Q: What does DFT-r2SCAN give for TiVCSi (Pmm2)?
A: The density of states within about 0.4 eV of the Fermi level is 0.586 states/eV per atom.

Q: What does DFT-HSE06 give for antimony on the vanadium site (12-fold site) in V$_5$S$_4$ (I4/m) (1 in 15)?
A: The density of states within about 0.4 eV of the Fermi level is 0.406 states/eV per atom.

Q: What does DFT-r2SCAN give for zirconium on the yttrium site in YSc$_2$AlC (P4/mmm) (1 in 8) (remark: doubtful: the average over energy may be far from the value at the Fermi level itself, and can even change the other way)?
A: The density of states within about 0.4 eV of the Fermi level is 0.265 states/eV per atom.

Task: estimate the DFT (LDA) result for a neutral zirconium-site vacancy in HfZr$_2$Zn$_3$ (P4/mmm) (24-atom cell).
Answer: density of states within about 0.4 eV of the Fermi level 0.772 states/eV per atom

Task: estimate the rev-vdW-DF2 result for Zr$_8$Al$_4$CN$_3$ (P$\bar{3}$m1).
Answer: density of states within about 0.4 eV of the Fermi level 0.377 states/eV per atom

Q: What does rVV10 give for a neutral sulfur-site vacancy (site 3 of 5) in Hf$_2$Zr$_2$NbS$_{10}$ (P$\bar{3}$m1) (45-atom cell)?
A: The density of states within about 0.4 eV of the Fermi level is 0.398 states/eV per atom.

Q: What does N12-SX give for hafnium on the scandium site (12-fold site) in Sc$_6$ZnSb$_2$ (P$\bar{6}$2m) (16.7% Hf)?
A: The density of states within about 0.4 eV of the Fermi level is 0.778 states/eV per atom.

Task: estimate the SOGGA11 result for Ta substituting for Nb in NbW4Mo (Amm2) (1 in 6).
Answer: density of states within about 0.4 eV of the Fermi level 0.447 states/eV per atom

Task: estimate the DFT (LDA) result for a neutral aluminum antisite on the antimony site (next to 1 Al and 3 In) in InAl$_5$P$_4$Sb$_2$ (P3m1) (48-atom cell).
Answer: density of states within about 0.4 eV of the Fermi level 0.081 states/eV per atom

Q: What does rev-vdW-DF2 give for a neutral magnesium antisite on the indium site (8-fold site) in Mg$_2$RhIn$_3$ (Pmma) (24-atom cell)?
A: The density of states within about 0.4 eV of the Fermi level is 0.388 states/eV per atom.

Q: What does r²SCAN+SOC give for sodium on the tantalum site in TaPd$_2$ (Immm) (1 in 9)?
A: The density of states within about 0.4 eV of the Fermi level is 0.550 states/eV per atom.

Task: estimate the DFT-PBEsol result for Sc$_6$PAs$_5$ (C2/m).
Answer: density of states within about 0.4 eV of the Fermi level 0.153 states/eV per atom, shear modulus (Hill average) 58.22 GPa, Young's modulus (Hill average) 144.9 GPa, Poisson's ratio (Hill average) 0.244, longitudinal speed of sound in a polycrystal 5.994 km/s and transverse speed of sound in a polycrystal 3.486 km/s

Q: What does DFT-r2SCAN give for CrPtPd$_6$ (P4/mmm)?
A: The density of states within about 0.4 eV of the Fermi level is 1.242 states/eV per atom, the spin polarisation near the Fermi level is 40.08 % and the largest spin moment on one atom is 3.438 μB.

Task: estimate the r²SCAN+SOC result for CsHg (P$\bar{1}$).
Answer: density of states within about 0.4 eV of the Fermi level 0.702 states/eV per atom

Task: estimate the r²SCAN+D3(BJ) result for V3GaN (Cmcm).
Answer: density of states within about 0.4 eV of the Fermi level 0.686 states/eV per atom

Q: What does HSE06+D3(BJ) give for V$_4$Se$_3$S$_5$ (Cm)?
A: The density of states within about 0.4 eV of the Fermi level is 0.182 states/eV per atom, the spin polarisation near the Fermi level is 56.47 % and the largest spin moment on one atom is 1.459 μB.